Within r2SCAN, gamma-MnP4 is found to have a peak electromechanical coupling k² of the shear thickness mode of 0.0 %, a maximum effective transverse piezoelectric coefficient e31,f of 0.14 C/m2 and a maximum energy harvesting figure of merit of 0.1 GPa.
SnRb2O2 (P2_12_12_1) was studied in r2SCAN, where its peak electromechanical coupling k² of the shear thickness mode equals 0.7 %, its maximum effective transverse piezoelectric coefficient e31,f equals 0.10 C/m2 and its maximum energy harvesting figure of merit equals 0.12 GPa.
V4CrCuO12 (C2) was studied in r²SCAN+U and HSE06, where its peak electromechanical coupling k² of the shear thickness mode equals 1.2 %, its maximum effective transverse piezoelectric coefficient e31,f equals 0.27 C/m2 and its maximum energy harvesting figure of merit equals 0.95 GPa.
Within r²SCAN+rVV10 and r²SCAN, ZrS2 (P6_3mc) is found to have a peak electromechanical coupling k² of the shear thickness mode of 0.2 %, a maximum effective transverse piezoelectric coefficient e31,f of 0.09 C/m2 and a maximum energy harvesting figure of merit of 0 GPa.
Within r²SCAN and PBEsol+U, NiGaCr4S8 (F-43m) is found to have a peak electromechanical coupling k² of the shear thickness mode of 0.0 %, a maximum effective transverse piezoelectric coefficient e31,f of 0.04 C/m2 and a maximum energy harvesting figure of merit of 0.01 GPa.
TiMnCu2S4 (I-42m) was studied in r²SCAN and HSE06, where its peak electromechanical coupling k² of the shear thickness mode equals 0.5 %, its maximum effective transverse piezoelectric coefficient e31,f equals 0.22 C/m2 and its maximum energy harvesting figure of merit equals 0.48 GPa.
Within r²SCAN+rVV10 and r²SCAN, BiAgY4S8 (R3m) is found to have a peak electromechanical coupling k² of the shear thickness mode of 0.4 %, a maximum effective transverse piezoelectric coefficient e31,f of 0.08 C/m2 and a maximum energy harvesting figure of merit of 0.06 GPa.
4H-SnS2 (P6_3mc) was studied in r²SCAN+rVV10 and r²SCAN, where its peak electromechanical coupling k² of the shear thickness mode equals 0.2 %, its maximum effective transverse piezoelectric coefficient e31,f equals 0.05 C/m2 and its maximum energy harvesting figure of merit equals 0 GPa.
TeSe3O9 (Cc) was studied in r2SCAN, where its peak electromechanical coupling k² of the shear thickness mode equals 10.6 %, its maximum effective transverse piezoelectric coefficient e31,f equals 0.51 C/m2 and its maximum energy harvesting figure of merit equals 2.0 GPa.
BiYO2S (P3m1) was studied in r2SCAN, where its peak electromechanical coupling k² of the shear thickness mode equals 6.1 %, its maximum effective transverse piezoelectric coefficient e31,f equals 1.05 C/m2 and its maximum energy harvesting figure of merit equals 4.3 GPa.
Within r²SCAN+rVV10 and r²SCAN, BeZnTe2 (Pmn2_1) is found to have a peak electromechanical coupling k² of the shear thickness mode of 0.2 %, a maximum effective transverse piezoelectric coefficient e31,f of 0.09 C/m2 and a maximum energy harvesting figure of merit of 0.1 GPa.
Within r2SCAN, Be3Zn4Si3O12S (P-43n) is found to have a peak electromechanical coupling k² of the shear thickness mode of 0.1 %, a maximum effective transverse piezoelectric coefficient e31,f of 0.07 C/m2 and a maximum energy harvesting figure of merit of 0.09 GPa.
MgHgCd2Se4 (I-42m) was studied in r²SCAN+rVV10 and r²SCAN, where its peak electromechanical coupling k² of the shear thickness mode equals 3.0 %, its maximum effective transverse piezoelectric coefficient e31,f equals 0.28 C/m2 and its maximum energy harvesting figure of merit equals 0.8 GPa.
ordered ZnSn0.5Si0.5P2 (I-4) was studied in r2SCAN, where its peak electromechanical coupling k² of the shear thickness mode equals 0.0 %, its maximum effective transverse piezoelectric coefficient e31,f equals 0.04 C/m2 and its maximum energy harvesting figure of merit equals 0 GPa.
CdP2 (Pna21) was studied in r2SCAN, where its peak electromechanical coupling k² of the shear thickness mode equals 0.1 %, its maximum effective transverse piezoelectric coefficient e31,f equals 0.09 C/m2 and its maximum energy harvesting figure of merit equals 0.1 GPa.
MnLaSrSbO6 (Pc) was studied in r²SCAN+U and HSE06, where its peak electromechanical coupling k² of the shear thickness mode equals 0.3 %, its maximum effective transverse piezoelectric coefficient e31,f equals 0.17 C/m2 and its maximum energy harvesting figure of merit equals 0.18 GPa.
Within r²SCAN+U and HSE06, ordered inverse spinel TiMn2O4 is found to have a peak electromechanical coupling k² of the shear thickness mode of 0.0 %, a maximum effective transverse piezoelectric coefficient e31,f of 0.02 C/m2 and a maximum energy harvesting figure of merit of 0 GPa.
Within r²SCAN+rVV10 and r²SCAN, Ca(SCN)2·4H2O (P3_221) is found to have a peak electromechanical coupling k² of the shear thickness mode of 0.1 %, a maximum effective transverse piezoelectric coefficient e31,f of 0.03 C/m2 and a maximum energy harvesting figure of merit of 0.03 GPa.
Within r2SCAN, P2Te2O9 (Cc) is found to have a peak electromechanical coupling k² of the shear thickness mode of 2.7 %, a maximum effective transverse piezoelectric coefficient e31,f of 0.50 C/m2 and a maximum energy harvesting figure of merit of 1.8 GPa.
Within r²SCAN+rVV10 and r²SCAN, ZnCuAgSiTe4 (I-4) is found to have a peak electromechanical coupling k² of the shear thickness mode of 0.1 %, a maximum effective transverse piezoelectric coefficient e31,f of 0.06 C/m2 and a maximum energy harvesting figure of merit of 0 GPa.
MoCa3N4 (Pmn2_1) was studied in r2SCAN, where its peak electromechanical coupling k² of the shear thickness mode equals 26.9 %, its maximum effective transverse piezoelectric coefficient e31,f equals 1.70 C/m2 and its maximum energy harvesting figure of merit equals 20.6 GPa.
ZnSe (R3m) was studied in r2SCAN, where its peak electromechanical coupling k² of the shear thickness mode equals 0.0 %, its maximum effective transverse piezoelectric coefficient e31,f equals 0.05 C/m2 and its maximum energy harvesting figure of merit equals 0.03 GPa.
Within r²SCAN+U and HSE06, Be3Mn4Ge3O12S (P-43n) is found to have a peak electromechanical coupling k² of the shear thickness mode of 0.4 %, a maximum effective transverse piezoelectric coefficient e31,f of 0.12 C/m2 and a maximum energy harvesting figure of merit of 0.25 GPa.
Within r2SCAN, V2Bi4O11 (Cm) is found to have a peak electromechanical coupling k² of the shear thickness mode of 13.2 %, a maximum effective transverse piezoelectric coefficient e31,f of 1.14 C/m2 and a maximum energy harvesting figure of merit of 3.6 GPa.
ordered GeSe0.5S0.5 (Pmc2_1) was studied in r²SCAN+rVV10 and r²SCAN, where its peak electromechanical coupling k² of the shear thickness mode equals 1.8 %, its maximum effective transverse piezoelectric coefficient e31,f equals 0.20 C/m2 and its maximum energy harvesting figure of merit equals 0.2 GPa.
Within r2SCAN, ordered Mg0.8Cd0.2S (I-4m2) is found to have a peak electromechanical coupling k² of the shear thickness mode of 4.9 %, a maximum effective transverse piezoelectric coefficient e31,f of 0.32 C/m2 and a maximum energy harvesting figure of merit of 1.7 GPa.
V2MgO2F6 (P1) was studied in r²SCAN+U and HSE06, where its peak electromechanical coupling k² of the shear thickness mode equals 15.2 %, its maximum effective transverse piezoelectric coefficient e31,f equals 0.44 C/m2 and its maximum energy harvesting figure of merit equals 3.6 GPa.
ordered Sr0.5Ca0.5CO3 (Pmc2_1) was studied in r2SCAN, where its peak electromechanical coupling k² of the shear thickness mode equals 1.9 %, its maximum effective transverse piezoelectric coefficient e31,f equals 0.34 C/m2 and its maximum energy harvesting figure of merit equals 2.0 GPa.
CrGaNiO4 (P4_122) was studied in r²SCAN+U and HSE06, where its peak electromechanical coupling k² of the shear thickness mode equals 0.0 %, its maximum effective transverse piezoelectric coefficient e31,f equals 0.01 C/m2 and its maximum energy harvesting figure of merit equals 0 GPa.
Within r2SCAN, AgAlO2 (Pna21) is found to have a peak electromechanical coupling k² of the shear thickness mode of 6.5 %, a maximum effective transverse piezoelectric coefficient e31,f of 0.71 C/m2 and a maximum energy harvesting figure of merit of 7.1 GPa.
Zn2BO4H (P2_1) was studied in r2SCAN, where its peak electromechanical coupling k² of the shear thickness mode equals 3.4 %, its maximum effective transverse piezoelectric coefficient e31,f equals 0.48 C/m2 and its maximum energy harvesting figure of merit equals 4.6 GPa.
Ga2Te2Se (Cc) was studied in r²SCAN+rVV10 and r²SCAN, where its peak electromechanical coupling k² of the shear thickness mode equals 0.4 %, its maximum effective transverse piezoelectric coefficient e31,f equals 0.12 C/m2 and its maximum energy harvesting figure of merit equals 0.12 GPa.